At the r2SCAN meta-GGA level, an O atom (bonded to 1 In, 1 Ga and 1 Zn; 2.65 Å from the defect) at an O vacancy (charge 0; the missing O was bonded to 2 In, 1 Ga and 1 Zn; nearest metals Zn at 1.5 Å, Ga at 1.6 Å, In at 2.3 Å, In at 2.6 Å and Zn at 3.8 Å) in reduced-density amorphous InGaZnO4 (ρ = 5.53 g cm⁻³) (remark: not checked against measurements; a learned potential made the glass; with the core hole its sign may differ) shows an initial-state O 1s core-level binding energy shift relative to the O average in the defect-free film of -0.20 eV and an initial-state chemical shift of the O 1s XPS binding energy from the same atom's defect-free value of 0.00 eV.